Simulation summary

- regular Si-Si bond site in the near-interface region of SiO2 on (001)-oriented Si0.5Ge0.5 pseudomorphically strained to Si, 1.6 Å into the Si0.5Ge0.5 from interface 1, total charge 0, reaction: Si-Si + NH3 → Si-NH2 + H-Si: RPBE + transition-state theory with a kT/h prefactor (remark: one path at one site in one model; an end point may not be fully relaxed; not checked against measurements) log10 of the zero-point-corrected reverse rate per second (at 125 °C) -5.7, log10 of the zero-point-corrected reverse rate per second (at 400 °C) 2.1
- a Si dangling bond (backed by three Si) near the interface of HfO2 on Si(001), 0.7 Å into the Si from interface 2, the lower (001) face of Si against HfO2, total charge 0, reaction: Si• + HF → Si-F + H: RPBE + transition-state theory with a kT/h prefactor (remark: one path at one site in one model; the released atom ends up bonded, not free; more than one step, with one saddle converged; a carrier stays in the bands, so the reacting atoms have another charge; not checked against measurements) log10 of the zero-point-corrected reverse rate per second (at 125 °C) 1.9, log10 of the zero-point-corrected reverse rate per second (at 400 °C) 6.6